1. H-covered 4H-SiC(000-1) with bilayer steps, band of the Si-H stretch of SiH bonded to three C (2 modes per cell) at the reacting site before the step H* + H* → H2(g) (at two neighbouring atoms of a step's edge (Si-H and Si-H); with very narrow terraces), 2.6 nm² cell: rev-vdW-DF2 (remark: not checked against measurements) per-cell infrared absorption intensity for light polarized normal to the surface 11 km/mol
2. (0001)-oriented β-Si3N4 with 6.0 NH2 and 6.0 NH surface species per nm², band of the bend of NH bonded to two Si (the lower in wavenumber of 2 such; 2 modes per cell) at the reacting site before the step N-H* + MoF6 → N-MoF5* + HF, 1.5 nm² supercell: r²SCAN+rVV10 (remark: not checked against measurements) per-cell infrared absorption intensity for light polarized normal to the surface 0.3 km/mol
3. Si(100)-(2×1), with one H on each dimer atom, band of the umbrella of CH3 bonded to C (one mode per cell) at the reacting site after the step Si-H* + Si(nPr)(OMe)3 → Si-Si(nPr)(OMe)2* + MeOH, 1.2 nm² cell: r²SCAN+rVV10 (remark: not checked against measurements; this method's intensities are noisy on Si and Ge, and weak ones by twofold or more; the product may have lower forms) per-cell infrared absorption intensity for light polarized normal to the surface 1.5 km/mol
4. OH-terminated amorphous Al2O3 (7.2 OH nm⁻²), band of the O-H stretch of OH bonded to two Al (the highest in wavenumber of 3 such; one mode per cell), 1.1 nm² supercell: r²SCAN+rVV10 (remark: not checked against measurements; one small patch, and a learned potential made the glass) per-cell infrared absorption intensity for light polarized normal to the surface 28 km/mol
5. (101) surface of α-cristobalite SiO2 with 4.9 Q³ silanols/nm², band of the O-H stretch of weakly hydrogen-bonded OH bonded to Si (the lower in wavenumber of 2 such; one mode per cell) at the reacting site before the step Hf-O-H* + ZrCl4 → Hf-O-ZrCl3* + HCl (earlier: HfCl4 binds at O-H and loses Cl as HCl, then H2O replaces the grafted group's Cl with OH, releasing HCl (three times)), 1.6 nm² supercell: PBEsol (remark: not checked against measurements; rough, from few k-points) I_IR per cell (in-plane, x + y) 530 km/mol
6. hydroxylated m-HfO2(-111) with 2.3 terminal and 2.3 bridging OH groups per nm², band of the skeletal bend at Hf bonded to F and six O (mixed with the W-O stretch of O bonded to three Hf and W; the highest in wavenumber of 4 such; one mode per cell) at the reacting site after the step O-H* + WF6 → O-WF5* + HF, 1.3 nm² supercell: PBEsol (remark: not checked against measurements; the product may have lower forms; rough, from few k-points) I_IR per cell (in-plane, x + y) 16 km/mol